Computed values

| formula | space group | case | method | result |
|---|---|---|---|---|
| tetragonal uranium nickel arsenide UNiAs2 (001) | #129 | - | DFT (r2SCAN) | work function φ 4.95 eV |
| orthorhombic calcium gadolinium oxide CaGd2O4 | #62 | - | DFT (r2SCAN) | bulk elastic modulus 97 GPa |
| rhombohedral aluminum vanadium oxide AlVO3 | #148 | temperature: 300 | hybrid DFT (HSE06) | relative contribution of four-phonon processes to the scattering of heat-carrying modes at 300 K, from the Boltzmann transport equation with HSE06 2.7 %; thermal-conductivity-weighted median phonon mean free path at 300 K from HSE06 BTE calculations 50.0 nm |
| triclinic Mg3Mn5O16B4 | #1 | - | DFT (r2SCAN) | bulk elastic modulus 134 GPa |
| monoclinic Fe3Co7 intermetallic | #12 | - | r²SCAN+rVV10 | total magnetic moment per atom 2.19 μB per atom |
| monoclinic yttrium indium nitride YIn3N4 | #8 | - | hybrid DFT (HSE06) | theoretical minimum direct energy gap 1.41 eV; theoretical energy gap including spin-orbit interaction 1.34 eV; density 6.31 g/cm^3; decomposition energy ΔEd (compound minus competing phases) 132 meV per atom |
| tetragonal gallium bismuth phosphide Ga2BiP (110) | #122 | - | DFT (r2SCAN) | surface formation energy 0.56 J/m^2 |
| double perovskite TaScSr2O6 | #14 | - | Boltzmann equation in r²SCAN | off-diagonal share of the lattice thermal conductivity at 300 K from r2SCAN Boltzmann transport 17.19 %; κL,max/κL,min at 300 K (r2SCAN, BTE) 1.10; minimum over directions of the r2SCAN lattice thermal conductivity (LTC) at 300 K 3.21 W/m-K; average frequency-normalised phonon linewidth at 300 K (Boltzmann transport, r2SCAN) 2.88 %; average κL at 300 K (BTE, r2SCAN) 3.35 W/m-K |
| tetragonal Ga2ZnGeN4 | #121 | - | BSE on r²SCAN | N K-edge XLD 0.56 Mb; BSE depth of the lowest-energy N K-edge XAS peak below the CBM -2.0 eV |
| AlSiTe | R-3m | - | r²SCAN+rVV10 | phononic thermal conductivity κph parallel to the crystallographic a axis at 300 K from the BTE at the r2SCAN level 31.46 W/m-K; κph(300 K) parallel to b from the Peierls–Boltzmann equation at the r²SCAN level 31.46 W/m-K; c-axis κ_lat at 300 K from first-principles Boltzmann transport (r²SCAN) 2.20 W/m-K; phonon MFP at 50% of cumulative κL at 300 K from the Boltzmann transport equation with r2SCAN 98.4 nm; isotopically pure average lattice thermal conductivity at 300 K (r2SCAN, BTE) 24.31 W/m-K; r2SCAN BTE 4ph share of heat-carrying phonon scattering at T = 300 K 8.3 % |
| cubic magnesium molybdenum oxide MgMo2O4 | #227 | - | r²SCAN+U+rVV10 | G 41 GPa; elastic modulus (E) 113 GPa |
| CuPt-ordered AlGaAs2 | - | - | hybrid DFT (HSE06) | theoretical band gap 1.78 eV |
| MgZr2O5 | Cmcm | - | DFT (r2SCAN) | first-step mass uptake from ice 6.3 % |
| tetragonal terbium manganese germanide TbMn2Ge2 | #139 | - | r²SCAN, with independent particles | extinction coefficient k of the film at 365 nm 2.54; n_film(365 nm) 2.94 |
| monoclinic SbSe2 | #12 | - | DFT (r2SCAN) | E_f -0.24 eV per atom |
| tetragonal zirconium manganese antimonide Zr5MnSb2 (110) | #140 | - | DFT (r2SCAN) | surface formation energy 1.35 J/m^2 |